[r2SCAN] Ti segregated to the Σ11 (113)[11̄0] symmetric tilt GB in face-centred cubic Cu, substitutional at Cu site, 4.72 solute atoms/nm²: smallest distance between an titanium atom and any copper atom = 2.54 Å, Bader charge of the Ti solute = 1.39 e, extra boundary-normal displacement of the grains compared with the clean boundary (positive = expansion) = 0.17 Å